| crystal | symmetry | system | theory | remark | result | lab value |
|---|---|---|---|---|---|---|
| SrBeO₂ | P3₁21, No. 152 | - | r2SCAN meta-GGA | - | G-modulus 70 GPa; Young's modulus 179 GPa | - |
| RbFeRh₂O₆ | R3̄, No. 148 | double counting: fixed, kelvin: 600 | PBEsol+DMFT at 600 K with a fixed double counting | - | relative DMFT spectral weight of the magnetic ions at the poorer gap edge (taken as 0 for no gap or a gap set by a wide band) 0.00 % | - |
| ZrFeAl₄ | Cmcm, No. 63 | - | r2SCAN meta-GGA | - | volume 16.2 A^3/atom | - |
| GeTa2O7 | C2/c | - | r²SCAN+rVV10 | - | net magnetic moment μ 0.00 μB/atom | - |
| lithium calcium aluminium fluoride | P3̄1c, No. 163 | - | r²SCAN+rVV10 | - | B_0 78 GPa | - |
| CoAlB | Pmmm, No. 47 | - | r2SCAN meta-GGA | - | volume 9.7 A^3/atom | - |
| Heusler Co₂ZrSn | Fm3̄m, No. 225 | - | DFT (PBEsol) | - | ΔH_f -0.42 eV per atom | - |
| Mg3Sb2 | P-3m1 | - | r²SCANh | - | net magnetic moment μ 0.00 μB/atom | - |
| Ti₃Mn₃O | Fd3̄m, No. 227 | - | r2SCAN meta-GGA | the magnetic order is undecided | net magnetic moment μ 0.00 μB/atom | - |
| MnCoAsF | P21/c | - | r²SCAN+rVV10 | - | ΔH_f -1.18 eV per atom | - |
| B | C2 | no spin | r2SCAN meta-GGA | - | crystal density 2.53 g/cc; cohesive energy of the solid 5.80 eV per atom; density of states at the Fermi level 0.122 per eV per atom | B (phase not stated): density 2.35 g/cm³ (298 K), cohesive energy 135 kcal/mol (enthalpy of sublimation) |
| TaFe₂ | Fd3̄m, No. 227 | - | r2SCAN meta-GGA | - | crystal density 12.07 g/cc; energy above the lowest-energy combination of other phases -6 meV/atom; cohesive energy of the solid 5.84 eV per atom; density of states at the Fermi level 1.00 per eV per atom | - |
| Ti₂NbSn(112) surface | P4₂/mmc, No. 131 | - | r2SCAN meta-GGA | - | workfunction 3.80 eV | - |
| LiInSe2 | Pmc21 | - | AMSET (on r²SCAN's bands) | - | μ_e in the photovoltaic cell 146.4 cm2/V·s; μ_h in the photovoltaic cell 14.6 cm2/V·s | - |
| HfWSi | Pnma, No. 62 | - | r2SCAN meta-GGA | - | crystal density 13.17 g/cc; energy above the lowest-energy combination of other phases -35 meV/atom; cohesive energy of the solid 7.02 eV per atom; density of states at the Fermi level 0.36 per eV per atom | - |
| LiInTe2 | Pna21 | - | r²SCAN+rVV10 | - | ΔH_f -0.74 eV per atom | - |